First-principles data

[HSE06] AlCrO2Cl2 in Pmm2, uniaxially strained by +3% along [010], zero transverse strain: largest spin moment on one atom = 2.939 μB